Simulation summary

Task: estimate the r²SCAN+rVV10 result for (CH3)3SiH on the clean Pd(111) surface (coverage 0.95 per nm², intact) (remark: at best metastable, as a reacted form is lower in r2SCAN+rVV10).
Answer: shortest adsorbate–surface H–Pd distance 2.14 Å and largest change in carbon-hydrogen bond length on adsorption 0.018 Å